[DFT-PBE] rhombohedral Sn2ZrTiO6 in R3m, rhombohedral: minimum optical phonon frequency ω_min at the Γ point (imaginary modes negative) = 58.60 cm⁻¹
[DFT-PBEsol] orthorhombic Pb2ZrSnO6 in Pmm2, orthorhombic: formation energy from the elements = -2.03 eV/atom
[DFT-r2SCAN] orthorhombic VTa2NbC4 in Pmm2, orthorhombic, -2.25% uniaxial deformation along [100]: E_strained − E_unstrained = 8.882 meV atom⁻¹, applied uniaxial stress (σ > 0 for tension) = -11.45 GPa
[DFT-r2SCAN] PdCo2Si6 in P-3m1: density of states within about 0.2 eV of the Fermi energy = 0.234 states/eV per atom